Computed values

At the DFT (r2SCAN) level, the (100) facet of cubic BaO3Zr in Pm-3m (terminated by BaO over ZrO2, from the bulk band edges) shows an electron affinity χ of 0.25 eV.
According to DFT (r2SCAN), the (100) facet of ordered BeSnAs0.5P1.5 in C2 (terminated by half a layer of P over BeSn, from the bulk band edges) has an electron affinity χ of 4.35 eV.
At the hybrid DFT (HSE06) level, the (110) facet of MgP2Si in Pna21 (terminated by MgP over Mg, from the bulk band edges) shows an electron affinity χ of 3.18 eV.
At the r2SCAN+rVV10 level, the (10-10) surface of CdS in P63mc (ending in half a plane of CdS over CdS, from the bulk band edges) shows an electron affinity χ of 4.84 eV. Measurements on CdS (wurtzite, P63mc) find an electron affinity of 4.73 eV.
At the hybrid DFT (HSE06) level, the (010) facet of HgRbSbSe3 in P21/c (terminated by Rb (out of RbSe) over half a layer of Hg, Se (out of RbSe) and 2 Se, from the bulk band edges) shows an electron affinity χ of 2.29 eV.
At the r2SCAN+rVV10 level, the (111) facet of galena (PbS) in Fm-3m (terminated by half a layer of Pb over S, from the bulk band edges) shows an electron affinity χ of 3.27 eV. As measured, PbS (Fm-3m) has an electron affinity of 4.6 eV (300 K).
At the hybrid DFT (HSE06) level, the (110) facet of InO4V-III (terminated by O over V and 2 O, from the bulk band edges) shows an electron affinity χ of 6.48 eV.
At the DFT (r2SCAN) level, the (001) facet of ordered Hf0.875Zr0.125O2 in P1 (terminated by 2 O over 2 O, 2 Hf, 2 Hf, 2 O, 2 O, 2 O, 2 O and 2 Hf, from the bulk band edges) shows an electron affinity χ of 3.15 eV.
At the hybrid DFT (HSE06) level, the (010) surface of Ga2Si2O7 in P21/c (ending in 2 O over Ga, from the bulk band edges) shows an electron affinity χ of 3.36 eV.
According to hybrid DFT (HSE06), the (110) surface of antifluorite Mg2Ge in Fm-3m (ending in half a plane of Mg2Ge over Mg2Ge, from the bulk band edges) has an electron affinity χ of 3.36 eV.
At the hybrid DFT (HSE06) level, the (0001) surface of NaErSe2 in R-3m (ending in half a plane of Na over Se, from the bulk band edges) (remark: 4f levels left out) shows an electron affinity χ of 0.81 eV.
According to hybrid DFT (HSE06), the (111) surface of half-Heusler HfPdSn in F-43m (ending in Sn over Pd, from the bulk band edges) has an electron affinity χ of 3.73 eV.
According to DFT (r2SCAN), the (100) surface of Sr3AlN3 in P21/c (ending in 2 Sr over N, from the bulk band edges) (remark: The ionisation energy lies outside the usual range, so it may be wrong) has an electron affinity χ of -0.55 eV.
According to r2SCAN+U, the (100) facet of K2Ni(H2P2O7)2·2H2O in P-1 (terminated by H (out of HO) over O (out of HO) and K, from the bulk band edges) has an electron affinity χ of 1.58 eV.
According to hybrid DFT (HSE06), the (010) surface of ZnBeSe2 in Pna21 (ending in Se over ZnBe, pattern: 2 of 2 that end so, from the bulk band edges) has an electron affinity χ of 2.66 eV.
According to DFT (r2SCAN), the (011) facet of Ba4N4Zr in P-1 (terminated by Ba over Ba and N, from the bulk band edges) (remark: The ionisation energy lies outside the usual range, so it may be wrong) has an electron affinity χ of 0.38 eV.